According to r²SCAN-D4//rev-vdW-DF2, the sublimation Ga2(hmds)2(Me)2(NH2)2(s) → Ga2(hmds)2(Me)2(NH2)2(g) (P21/c molecular crystal with 2 formula units in the primitive unit cell) (remark: the same calculation in rev-vdW-DF2 missed its lab check on differences between like compounds) has a static sublimation energy (no vibrations) of 142.3 kJ/mol, a sublimation enthalpy at 298 K (estimated as the static energy minus 2RT) of 137.4 kJ/mol and a D4 dispersion part of the static sublimation energy of 99.7 kJ/mol.

According to RPBE-D3//r²SCAN+rVV10, AlMe3 adsorbed on bare bixbyite Y2O3(111) (adsorbed as the whole molecule, 0.52 per square nanometre) (remark: not checked against measurements) has an adsorption energy (against half a free Al2Me6 molecule) of -2.05 eV.

At the r2SCAN level, a Zn atom (bonded to 4 O at 1.90 to 2.16 Å) in a-InGaZnO4 (low density, 5.53 g/cc) (non-defective cell, melt-quench realization 7) (remark: such values missed their lab check; a learned potential made the glass) shows a quadrupole coupling C_Q of ⁶⁷Zn of 31.7 MHz and a field-gradient asymmetry η of 0.50.

At the PBEsol level, tetragonal (P42/nmc) HfO2 with La on 12.5% of the cation sites and W on 6.25% of the cation sites (stress-free, one quasi-random Hf26La4W2O64 cell) (remark: not checked against measurements; the tetragonal cell is distorted, and is tetragonal only on average) shows a mean optical permittivity of 5.18.

According to RPBE//rev-vdW-DF2, the reaction Al(acac)Cl2* → Al(acac)Cl* + Cl* on Al/Ir-terminated IrAl(110) (acac: acetylacetonate) (remark: the reactant is unbound in this method, so this means little) has an activation barrier from the adsorbed reactant of 0.37 eV.

At the PBE0-D3(BJ) level, the gas-phase reaction Ca(OEt)2 → CaH(OEt) + MeCHO shows a magnitude of the transition state's imaginary frequency of 133 cm-1, a C-H distance in the transition state (breaking bond) of 3.087 Å, a Ca-O distance in the transition state (breaking bond) of 2.362 Å and a Ca-H distance in the transition state (forming bond) of 2.089 Å.

At the r²SCAN+rVV10 level, 1L-MoS2 after S → O exchange of 5.7 S per nm² (in-plane supercell area: 1.40 nm2) shows a mean Bader charge (added O bonded to 3 Mo) of -1.05 e and a mean O-Mo bond length (added O bonded to 3 Mo) of 2.100 Å.

According to r2SCAN, an O atom (bonded to 1 Ga and 2 Zn; 3.88 Å from the defect) at an O vacancy (charge +2; the missing O was bonded to 2 In and 2 Zn; nearest metals Zn at 2.0 Å, In at 2.4 Å, In at 2.4 Å, Zn at 3.0 Å and Ga at 3.4 Å) in amorphous In-Ga-Zn-O (In:Ga:Zn = 1:1:2) (remark: such values missed their lab check; a learned potential made the glass; includes a lasting rearrangement of the glass) has a quadrupole coupling C_Q of ¹⁷O of 4.78 MHz and a field-gradient asymmetry η of 0.35.